bare Al(100), recoil ejection of Al from the surface, kick along the outward normal to the Al atom, which has 12 Al-Al bonds to the surface and lies 2.03 Å below the highest atom, 1.27 nm² cell at 0 K, one trajectory after a recoil of 12.36 eV | r²SCAN molecular dynamics | magnetisation integrated within the Al's atomic spheres at t = 5.79 fs: 0.00 μB | magnetisation integrated within the Al's atomic spheres at t = 11.97 fs: 0.00 μB | magnetisation integrated within the Al's atomic spheres at t = 17.89 fs: 0.00 μB | magnetisation integrated within the Al's atomic spheres at t = 26.33 fs: 0.00 μB | magnetisation integrated within the Al's atomic spheres at t = 35.3 fs: 0.00 μB | magnetisation integrated within the Al's atomic spheres at t = 42.75 fs: 0.00 μB